Simulation summary

## monoclinic HfO2 (P21/c), sulfur–strontium defect pair (S_O–Sr_Hf), charge state +4, 3-fold coordinated O site, C1 symmetry
PBEsol at r2SCAN's lattice results
average S–O bond length over 3 bonds to the defect S: 1.566 Å